DFT results

YbSn (space group P4/mmm, No. 123) by the free ion's multiplets → free f ion's effective moment at 300 K 0.00 μB
BaSm4Si3O12Se (space group P63, No. 173) by the free ion's multiplets → free f ion's effective moment at 300 K 1.6 μB
zircon terbium vanadate by the free ion's multiplets → free f ion's effective moment at 300 K 9.7 μB
Ba3Er2O5Cl2 (space group I4/mmm, No. 139) by the free ion's multiplets → free f ion's effective moment at 300 K 9.6 μB
Pa3Sb4 (space group I-43d, No. 220) by the free ion's multiplets → free f ion's effective moment at 300 K 2.5 μB
SmOF (space group R-3m) by the free ion's multiplets → free f ion's effective moment at 300 K 1.6 μB
Am2CoAl4Ge2 (space group I4/mmm, No. 139) by the free ion's multiplets → free f ion's effective moment at 300 K 1.1 μB